We ran rev-vdW-DF2 on r2SCAN+rVV10 geometries on the reaction Si-O + H2 → Si-H + H-O of one molecule with one Si-O bond in carbon-doped oxide (SiCOH) with one CH3 per Si (amorphous Si₂₂C₂₂O₃₃H₆₆ model) (lowest located in a site search for this bond type) (remark: the same calculation in r2SCAN+rVV10 missed its lab check on reaction energies; the glass is a bond-switching model) and found that its product-state energy with the free molecule plus empty glass as the zero of energy (negative = more stable) is 0.71 eV.

We ran optB88-vdW//r2SCAN+rVV10 on the reaction Mo(PhEt)2 → C16H19Mo* + H* (by C-H scission; Mo(PhEt)2 = bis(ethylbenzene)molybdenum) at a full inhibitor layer of (dimethylamino)trimethylsilane (bound by SiMe3(NMe2) → SiC5H14N* + ½ H2; 2.0 per nm²) on clean Mo(110) surface (1.54 nm² supercell) (remark: not checked against measurements; a structure isn't fully relaxed) and found that its reaction energy to the adsorbed products, relative to the separated reactants is -0.73 eV.

When the SiICH₃* → SiCH₃* + I* step on the Si-terminated PtSi(011) slab (axes b < a < c) is calculated with optB88-vdW//rev-vdW-DF2 (remark: not checked against measurements), the ΔrE for separately adsorbed species is -0.42 eV.

When bond scission in adsorbed CH₂N yielding CH₂* + N* on the Si/Ti-terminated (131) plane of the C54 polymorph of TiSi₂ (Miller indices for a < b < c) is calculated with optB88-vdW//rev-vdW-DF2 (remark: not checked against measurements), the ΔrE for separately adsorbed species is -0.58 eV.

When the reaction of adsorbed NH with adsorbed O to give adsorbed OH and adsorbed N on the Si-terminated (110) surface of Mo₅Si₃ is calculated with rev-vdW-DF2 (remark: not checked against measurements), the ΔrE for separately adsorbed species is 0.95 eV.

We ran rev-vdW-DF2 on the reaction CH4* → CH3* + H* on Si-terminated hexagonal MoSi2(10-11) (remark: not checked against measurements) and found that its ΔrE for separately adsorbed species is -0.31 eV.

When the CH₃C(C)NCCH* fragmentation step giving CH₃C(C)NC* + CH* on a CoSi(100) slab with an Co/Si mixed termination is calculated with r2SCAN+rVV10//rev-vdW-DF2 (remark: not checked against measurements; the slab's lower magnetic state isn't used), the ΔrE for separately adsorbed species is 0.10 eV.

We ran rev-vdW-DF2//r2SCAN+rVV10 on the etch step *RuF4 + *F → RuF5(g) (the Ru is an adatom, and takes F from the terrace) on Ru(0001) with 1.0×10¹⁴ cm⁻² F adsorbed on the terrace (1.01 nm² surface cell) (remark: not checked against measurements; its electronic state is in doubt) and found that its E(adsorbed product, lowest form found) − E(reactant state) is 0.36 eV.